DFT results

According to ωB97M-V//ωB97X-D3(BJ), the gas-phase dissociation Sn(NEtMe)3⁻ → Sn(NEtMe)2 + NEtMe⁻ (remark: not checked against measurements) has a ΔE_diss(0 K) of 2.53 eV.